## Y2RhIrZn (space group Imm2)
r2SCAN results
CIE L*: 73
a* value: 3
b* (CIELAB color): 0.00
CIELAB chroma: 3

## Ti₅TaNb₂ (space group Cm)
r2SCAN results
CIE L*: 78
a* value: 0.00
b* (CIELAB color): -1
CIELAB chroma: 1

## Hf4CrZn3 (space group P4/mmm)
r2SCAN results
CIE L*: 78
a* value: 0.00
b* (CIELAB color): 2
CIELAB chroma: 2

## Ru₆PdP₄ (space group P-6m2)
r2SCAN results
CIE L*: 78
a* value: -2
b* (CIELAB color): 5
CIELAB chroma: 5

## Pd4SnSb (space group C2/m)
r2SCAN results
CIE L*: 78
a* value: 3
b* (CIELAB color): 5
CIELAB chroma: 5

## Y₃MgAu₂ (space group P4/mmm)
r2SCAN results
CIE L*: 76
a* value: 0.00
b* (CIELAB color): 8
CIELAB chroma: 8

## CaPtSb (space group Pnma)
r2SCAN results
CIE L*: 67
a* value: -1
b* (CIELAB color): -3
CIELAB chroma: 4

## Sr₂Ir₄InGe₃ (space group P-4m2)
r2SCAN results
CIE L*: 78
a* value: 1
b* (CIELAB color): 2
CIELAB chroma: 2

## BaRhCu₂ (space group R3m)
r2SCAN results
CIE L*: 77
a* value: -2
b* (CIELAB color): 1
CIELAB chroma: 2

## Y₃Mg₃IrPd₂ (space group P-62m)
r2SCAN results
CIE L*: 79
a* value: 8
b* (CIELAB color): 11
CIELAB chroma: 13

## La3Al3Ge2 (space group Cmcm)
r2SCAN results
CIE L*: 74
a* value: 2
b* (CIELAB color): 0.00
CIELAB chroma: 2

## SrIr₂In₅ (space group Immm)
r2SCAN results
CIE L*: 81
a* value: -6
b* (CIELAB color): 11
CIELAB chroma: 12

## Sr₂Pd₈P (space group Amm2)
r2SCAN results
CIE L*: 81
a* value: -2
b* (CIELAB color): 2
CIELAB chroma: 3

## InBi (space group P4/nmm)
r2SCAN+rVV10 results
CIE L*: 88
a* value: -1
b* (CIELAB color): 10
CIELAB chroma: 10

## AgAu₂Bi₂ (space group P4/mbm)
r2SCAN results
CIE L*: 86
a* value: -1
b* (CIELAB color): 4
CIELAB chroma: 4

## VW (space group Cmmm)
r2SCAN results
CIE L*: 80
a* value: 1
b* (CIELAB color): 2
CIELAB chroma: 2